DFT results

Calculations on the point defect Mg_Sc in Ir3ScB2 (space group P6/mmm) (dopant: Mg, 16.7%) with HSE03 (remark: doubtful: the cell's symmetry or starting geometry may have kept it from a lower structure) yield a mean density of states in a window of roughly ±0.4 eV centred on EF of 0.174 states/eV per atom.

Calculations on the point defect H_i⁰ in PtNiLa2O6 (space group C2/m) (30 atoms/cell) with DFT-HSE06 (remark: not the ground state) yield a calculated max. energy gap near EF of 2.068 eV, a calculated ε(lowest unoccupied) − ε(highest occupied) of 2.068 eV, a net spin magnetisation per cell of 5 μB and a highest spin moment of any atom of 1.709 μB.

With MACE-MPA-0 (machine-learned potential), we obtain for PdNaKAs2 (space group Cmcm) a formation enthalpy of -0.5 eV per atom.

With DFT-r2SCAN, we obtain for the ordered SnS0.2Se0.8(100) surface (space group I4/mmm) (film thickness 6.3 Å) a surface energy per unit area of 0.4 J m-2.

Calculations on AuURbSe3 (space group Cmcm) with DFT-HSE06 (remark: doubtful) yield a calculated band gap of 1.8 eV.

With DFT-HSE06, we obtain for the (100) surface of Hf4ZrC2N3 (space group C2/m) (18.6 Å film) a WF of 3.8 eV.

Calculations on Ta2Nb5 (space group I4/mmm) with N12 yield a mean density of states in a window of roughly ±0.2 eV centred on EF of 1.531 states/eV per atom.

Calculations on the (100) surface of BaCoSi2 (space group Pmmn) (5.8 Å film) with SevenNet-0 (machine-learned potential) yield a surface energy per unit area of 0.7 J m-2.

Calculations on the point defect S_F (site 1 of 3) in MnSrF5 (space group C2/c) (1 of 20 replaced) with DFT-HSE06 (remark: not the ground state) yield a calculated max. energy gap near EF of 2.006 eV, a calculated ε(lowest unoccupied) − ε(highest occupied) of 2.006 eV, a net spin magnetisation per cell of 15 μB and a highest spin moment of any atom of 3.441 μB.

With PET-OMat-S (machine-learned potential), we obtain for the point defect La_Ca⁰ in LaCa2Se3 (space group P-3m1) (24-atom simulation cell, with respect to the elemental phases) an E_f of 0.1 eV.

Calculations on Cu3W2Mo2YO12 (space group C2/m) with DFT-HSE06 yield a formation enthalpy of -1.7 eV per atom.

Calculations on the point defect Cu_Mg in Fe2Mg (space group Fd-3m) (1 of 8 replaced) with HISS yield a mean density of states in a window of roughly ±0.4 eV centred on EF of 0.376 states/eV per atom, a near-EF spin polarization of -36.59 %, a net spin magnetisation per cell of 41.32 μB and a highest spin moment of any atom of 2.903 μB.

With DFT-PBEsol, we obtain for the (11-20) surface of BaPdSbO6 (space group P312) (5.3 Å film) a WF of 6.6 eV.

With BEEF-vdW, we obtain for the point defect Ge_As in Sb4AsTe7 (space group P-3m1) (1 of 4 replaced) a substitution energy of -0.6 eV.

With DFT-r2SCAN, we obtain for a neutral Se vacancy (site 1 of 2) in K2Cu3Se4O12 (space group P-1) (42-atom cell, from the pure elements) an E_f of 4.7 eV.

Calculations on the Ti4GeC2Bi(11-20) surface (space group P-6m2) (film thickness 6.3 Å) with r2SCAN+SOC (remark: doubtful: it includes the strain energy of another functional's geometry) yield a surface energy per unit area of 1.8 J m-2.

Calculations on the PdFeP(100) surface (space group P4/nmm) (film thickness 10.8 Å) with rev-vdW-DF2 yield a mean density of states in a window of roughly ±0.2 eV centred on EF of 0.838 states/eV per atom, a near-EF spin polarization of -19.19 % and a highest spin moment of any atom of 1.962 μB.

With r2SCAN+SOC, we obtain for the (010) surface of CeSi (space group Pnma) (3.8 Å film) (remark: doubtful: it includes the strain energy of another functional's geometry) a surface energy per unit area of 0.9 J m-2.

Calculations on the point defect Li_i⁰ in RuLiF6 (space group P312) (24 atoms/cell) with DFT-r2SCAN yield a greatest distance moved by any host atom of 0.114 angstrom.

Calculations on the point defect Ge_Si in Fe2CaSi2 (space group I4/mmm) (1 of 10 replaced) with DFT-r2SCAN yield a length of lattice vector a of 3.861 angstrom, a unit-cell parameter c of 10.55 angstrom, a mean dopant–neighbour distance over the 4 closest atoms of 2.433 angstrom and a relative change in mean atomic volume of 0.778 %.

Calculations on the point defect Hg_In in Ga2InY5 (space group Fmmm) (1 of 4 replaced) with DFT (LDA) (remark: doubtful: it includes the strain energy of another functional's geometry) yield a substitution energy of -0.2 eV.

With DFT (LDA), we obtain for a (100) film of Hf2Si (about 10 Å thick, with Nb for the outermost Hf) a mean density of states in a window of roughly ±0.2 eV centred on EF of 0.969 states/eV per atom.

With DFT-PBEsol, we obtain for SnPb4S4Se (space group C2/m) a calculated ε(lowest unoccupied) − ε(highest occupied) of 0.018 eV.

Calculations on Hf substituting for Zr (14-fold site) in Zr5Ga4 (space group P63/mcm) (1 in 20) with DFT-r2SCAN yield a mean density of states in a window of roughly ±0.4 eV centred on EF of 0.843 states/eV per atom.